Computed values

With r2SCAN+SOC, we obtain for rhombohedral SnSi₈C (space group No. 160) a formation energy of 0.30 eV per atom.

With DFT (PBEsol), we obtain for tetragonal Ca₃NdPd₄ (space group No. 123) a formation energy of -0.63 eV per atom.

Calculations on rhombohedral HfNb₂Si₂C₅ (space group No. 160) with OFR2 (remark: doubtful: it includes the strain energy of another functional's geometry) yield a formation energy of -0.03 eV per atom.

With WC, we obtain for orthorhombic La₃Cu (space group No. 63) (remark: doubtful: it includes the strain energy of another functional's geometry) a formation energy of -0.02 eV per atom.

Calculations on orthorhombic MnFe₃Co₂Ni₂ (space group No. 38) with DFT (PBEsol) (remark: doubtful) yield a formation energy of 0.01 eV per atom.

With DFT-LDA, we obtain for InGeSb (space group R3m) (remark: doubtful: it includes the strain energy of another functional's geometry) a formation energy of 0.12 eV per atom.

Calculations on trigonal RbCuInF₆ (space group No. 163) with SevenNet-0 (machine-learned potential) yield a formation energy of -2.25 eV per atom.

Calculations on Mn4Fe4Pt (space group I4/mmm) with r2SCAN meta-GGA (remark: doubtful: it includes the strain energy of another functional's geometry) yield a formation energy of 0.20 eV per atom.

With WC, we obtain for rhombohedral CdGaSbS (space group No. 160) (remark: doubtful: it includes the strain energy of another functional's geometry) a formation energy of -0.37 eV per atom.

Calculations on cubic Ta₆PdPt (space group No. 200) with DFT-LDA (remark: doubtful: it includes the strain energy of another functional's geometry) yield a formation energy of -0.29 eV per atom.

Calculations on CaCoNiPb2 (space group P42/mmc) with HSE06 hybrid DFT (remark: doubtful: it includes the strain energy of another functional's geometry) yield a formation energy of -0.10 eV per atom.

With DFT (PBEsol), we obtain for tetragonal Al₄P₃Bi (space group No. 121) a formation energy of -0.35 eV per atom.

With vdW-DF, we obtain for rhombohedral Zn₂SnHfO₆ (space group No. 146) a formation energy of -2.20 eV per atom.

With DFT (PBEsol), we obtain for Mg3Zn4S5Se2 (space group R3m) a formation energy of -0.98 eV per atom.

With DFT-LDA, we obtain for triclinic C₅H₅NO₃ (space group No. 2) (remark: doubtful: it includes the strain energy of another functional's geometry) a formation energy of -0.50 eV per atom.

With MACE-MPA-0 (machine-learned potential), we obtain for monoclinic Pd₄In₂SnSb (space group No. 6) (remark: doubtful: it relaxed to a cell whose proportions differ from the given one's by over 8%) a formation energy of -0.50 eV per atom.